DFT results

[r2SCAN ΔSCF on r2SCAN+rVV10 geometries] α-cristobalite SiO2(101) with 4.9 single silanols per nm², O atom (in C2F3O2; bonded to C; accepting an H bond from O) of the adsorbed product of the step OH* + CF3COOH → O2CCF3* + H2O, coverage 0.61 per nm² (remark: its lab check passed, but had no case like this; the product may have lower forms): core-level O 1s binding energy (from the vacuum level of the adsorbate-free surface, calibrated to one measured line) = 538.63 eV, core-level O 1s binding-energy shift (relative to the substrate's own line) = 0.66 eV, initial-state part of the O 1s shift (relative to the substrate's own line) = 0.52 eV, final-state (screening) part of the O 1s shift (relative to the substrate's own line) = 0.14 eV